Calculated properties

r2SCAN+rVV10 predicts that the reaction Al* + 3 F* + 2 Hacnac(g) → Al vacancy + AlF(acnac)2(g) + 2 HF(g) (acnac = 4-iminopent-2-en-2-olate) at a top Al atom (originally bonded to 3 O and 3 F) on fluorinated α-Al2O3(0001) with 15.3 F/nm² (1.37 nm² surface cell) (remark: this method missed its lab check on which materials etch) has an overall reaction energy per atom removed of 3.96 eV.

r2SCAN+rVV10 gives the etch reaction SnF4(s) + HCl(g) → SnF3Cl(g) + HF(g) of bulk SnF4 (I4/mmm) an overall reaction energy per atom removed of 1.72 eV.

HSE06-D3(BJ)//r2SCAN+rVV10 gives the etch reaction MnCl2(s) + 2 PMe3(g) → MnCl2(PMe3)2(g) of MnCl2 bulk phase (R-3m) (remark: only r2SCAN+rVV10 has a lab check's verdict) an overall reaction energy per atom removed of 0.17 eV.

ωB97M-V//r2SCAN+rVV10 gives the etch reaction CdF2(s) + 2 Hhfac(g) → Cd(hfac)2(g) + 2 HF(g) of bulk CdF2 (Fm-3m) (remark: only r2SCAN+rVV10 has a lab check's verdict) an overall reaction energy per atom removed of 1.97 eV.